Q: What does r²SCAN give for Ti₃FeCu [Fmmm]?
A: The density ρ is 5.839 g cm⁻³, the ⟨d_NN⟩ is 2.398 Å, the cell parameter a is 5.327 Å, the b-axis length is 8.198 Å, the cell parameter along the c axis is 13.70 Å and the avg. 1NN shell distance (Ti site) is 2.794 Å.

Task: estimate the r2SCAN+D3(BJ) result for Ti₂SiBiTe₂ [P4̄m2].
Answer: density ρ 7.700 g cm⁻³, ⟨d_NN⟩ 2.873 Å, cell parameter a 3.943 Å, cell parameter along the c axis 8.157 Å and average of the 8 shortest interatomic distances from the Bi site 2.831 Å